We ran LAK on r²SCAN geometries on an O atom (bonded to 2 In, 1 Ga and 1 Zn at 1.87 to 2.39 Å) in amorphous InGaZnO4 of low density (4.75 g/cm³) (defect-free, quenched sample 7) (remark: such values missed their lab check; a learned potential made the glass) and found that its C_Q(¹⁷O) is 4.04 MHz.